First-principles data

PBEsol gives the (11-20) surface of NiAg2Al5 (space group R3m) (5.7 Å film) (remark: doubtful: the cells may differ in a second way, such as a distortion that only some of them made, so their differences needn't come from the stated change) a WF of 4.37 eV.
SCAN+rVV10 predicts that the (100) surface of Y2ScAu (space group Imm2) (7.1 Å film) has a WF of 3.26 eV.
WC predicts that the (001) face of BaInSb (space group Pnma) (9.9 Å thick film) has a WF of 3.57 eV.
PBEsol gives a (010) film of Ta3Mo2Rh (about 13 Å thick ({110} on the underlying cubic axes)) a WF of 4.84 eV.
HSE06 gives the (010) surface of Ca2Zn3Ge (space group Pmc21) (7.7 Å film) a WF of 2.69 eV.
r2SCAN predicts that the (10-10) face of Hf2N (space group P-3m1) (13.9 Å thick film) has a WF of 3.67 eV.
PBEsol predicts that a thin (100)-oriented layer of YZnGa3 (ca. 8 Å thick, outermost gallium exchanged for aluminum) has a WF of 4.27 eV.
HSE06 predicts that the (100) surface of LaRu2GeN (space group Cmcm) (3.9 Å film) has a WF of 3.87 eV.
r2SCAN predicts that the (11-20) surface of Sc2SnN (space group P63/mmc) (4.9 Å film) has a WF of 2.93 eV.
r2SCAN predicts that the (100) face of MgIr8 (space group I4/mmm) (8.2 Å thick film) has a WF of 4.81 eV.
HSE06 gives the (100) face of Ba3Al2Sn2 (space group Immm) (4.6 Å thick film) a WF of 2.33 eV.
HSE06 gives the (11-20) face of Sr2PdZn (space group R3m) (8.8 Å thick film) a WF of 2.82 eV.